Si3Ge5 (R3m) by r²SCAN → formation energy per atom 0.01 eV/atom
KRbNa2S2 (P4mm) by PBEsol → effective mass of electrons 0.28 m_0